Simulation summary

Formula	Symmetry	System	Functional	Result
thallous oxide (Tl$_{2}$O)	No. 166	freestanding sheet, 4 layers	PBE+D3(BJ)	average nearest-neighbour interatomic distance 2.554 angstrom; thickness d from the bottommost to the topmost atom 22.05 angstrom; average interlayer distance d 6.332 angstrom
PbSbO$_{2}$Br	No. 107	(100) facet, 3.9 Å film	PBE	average nearest-neighbour interatomic distance 2.323 angstrom; film thickness t from the outermost nuclear positions 2.540 angstrom; min. internuclear distance 1.954 angstrom
ordered Sn$_{0.25}$Ge$_{0.75}$S$_{0.5}$Se$_{0.5}$	No. 6	freestanding sheet, 1 layer	rVV10	average nearest-neighbour interatomic distance 2.533 angstrom; thickness d from the bottommost to the topmost atom 2.736 angstrom; lattice constant a 4.363 angstrom; b 7.939 angstrom
MoW$_{2}$Si$_{6}$	No. 69	(001) facet, 13.7 Å film	PBE	average nearest-neighbour interatomic distance 2.555 angstrom; film thickness t from the outermost nuclear positions 11.47 angstrom; min. internuclear distance 2.509 angstrom